| Compound | Space group | Theory | Enthalpy of formation [eV per atom] |
|---|---|---|---|
| ordered Cd0.5Zn0.5S0.375Se0.625 | P3m1, #156 | GGA-PBEsol | -0.63 |